Simulation summary

Formula  Space group  Method  Result  observed
B2 PtAl  -  r2SCAN  density 12.79 g/cm³; cohesive energy 5.62 eV/atom; states at Fermi level 0.313 per eV per atom  PtAl (P213): density 12.8 g/cm³ (X-ray)
PdCu4Al2  C2/m  r2SCAN  density 7.77 g/cm³; energy above competing phases 43 meV/atom; cohesive energy 4.18 eV/atom; states at Fermi level 0.25 per eV per atom  -